Simulation summary

Within TASK, interstitial H near the interface of Al2O3 on As-terminated In0.5Ga0.5As(001) (1.6 Å into the In0.5Ga0.5As from interface 2, the lower As-terminated (001) face of In0.5Ga0.5As against Al2O3, bonded to 1 As at charge +1, bonded to 1 As at charge -1) (remark: one site in one model; shallow levels aren't counted) is found to have a stable charge with the Fermi level at the VBM of In0.5Ga0.5As of 1 e and a stable charge with the Fermi level at the CBM of In0.5Ga0.5As of -1 e.